DFT results

r2SCAN shifted to the HSE06 gap run on LuAlO3 (Imma, #74) finished: refractive index na at 589 nm = 1.96, nb(589 nm) = 1.92, refractive index at 589 nm for light polarized along c = 1.98; vs measured: LuAlO3 (Pnma): refractive index = 1.94 (single crystal, at 365 nm, Ce-activated)
r2SCAN+rVV10 shifted to the HSE06 gap run on Cs3RbAg2As2 (Pm, #6) finished: refractive index n at 34° from [100] (λ = 589 nm) = 2.65, index of refraction at 589 nm for light polarized 51° from the c-axis = 3.42, nb(589 nm) = 3.50
r2SCAN+rVV10 shifted to the HSE06 gap run on C8H5NiS5 (P21) finished: nb(589 nm) = 1.84, refractive index n at 12° from [100] (λ = 589 nm) = 2.02, index of refraction at 589 nm for light polarized 21° from the c-axis = 4.98
r2SCAN+rVV10 shifted to the HSE06 gap run on C16H17IO3 (P-1) finished: refractive index n at 50° from [100] (λ = 589 nm) = 1.63, refractive index at 589 nm for light polarized at 43° to b = 1.78, index of refraction at 589 nm for light polarized 27° from the c-axis = 1.87
r2SCAN shifted to the HSE06 gap run on RbEuP4O12 (P21/c) finished: refractive index n at 61° from [100] (λ = 589 nm) = 1.57, index of refraction at 589 nm for light polarized 26° from the c-axis = 1.60, nb(589 nm) = 1.60
r2SCAN shifted to the HSE06 gap run on CsSiB3O7 (Pna21, #33) finished: refractive index na at 589 nm = 1.54, nb(589 nm) = 1.57, refractive index at 589 nm for light polarized along c = 1.57
r2SCAN shifted to the HSE06 gap run on Mg2InTaN4 (I-42m, #121) finished: refractive index for 589 nm light polarised normal to the c axis = 2.37, refractive index at 589 nm for light polarized along c = 2.29
r2SCAN+rVV10 shifted to the HSE06 gap run on CrGeSe3 (R-3, #148) finished: refractive index for 589 nm light polarised normal to the c axis = 3.90, refractive index at 589 nm for light polarized along c = 3.29
r2SCAN+rVV10 shifted to the HSE06 gap run on C16H16N2O2S2 (C2/c) finished: nb(589 nm) = 1.76, RI at 589 nm (close to the ab-plane normal) = 1.80, refractive index n at 7° from [100] (λ = 589 nm) = 1.93
r2SCAN+rVV10 shifted to the HSE06 gap run on KTlWS4 (P21/m, #11) finished: refractive index at 589 nm nearly normal to the bc plane = 2.57, index of refraction at 589 nm for light polarized 5° from the c-axis = 2.63, nb(589 nm) = 2.64
r2SCAN shifted to the HSE06 gap run on Li4PbSnO6 (C2, #5) finished: RI at 589 nm (close to the ab-plane normal) = 1.95, nb(589 nm) = 2.00, refractive index n at 7° from [100] (λ = 589 nm) = 2.00
r2SCAN+rVV10 shifted to the HSE06 gap run on C10H11Cl4GaN2 (Cmc21) finished: refractive index na at 589 nm = 1.84, nb(589 nm) = 1.59, refractive index at 589 nm for light polarized along c = 1.82
r2SCAN+rVV10 shifted to the HSE06 gap run on CsTlMgBr4 (P21/m, #11) finished: nb(589 nm) = 1.86, refractive index at 589 nm nearly normal to the bc plane = 1.90, index of refraction at 589 nm for light polarized 7° from the c-axis = 1.92
r2SCAN+rVV10 shifted to the HSE06 gap run on Tl3Nd2TbTe6 (C2/m, #12) finished: nb(589 nm) = 3.55, refractive index n at 4° from [100] (λ = 589 nm) = 3.55, RI at 589 nm (close to the ab-plane normal) = 3.58
r2SCAN+rVV10 shifted to the HSE06 gap run on ZnAt2 (P42/nmc, #137) finished: refractive index for 589 nm light polarised normal to the c axis = 2.53, refractive index at 589 nm for light polarized along c = 2.51
r2SCAN+U+rVV10 shifted to the HSE06 gap run on Tl2Mn3Cl8 (C2/m, #12) finished: nb(589 nm) = 1.87, index of refraction at 589 nm for light polarized 3° from the c-axis = 1.87, refractive index at 589 nm nearly normal to the bc plane = 1.93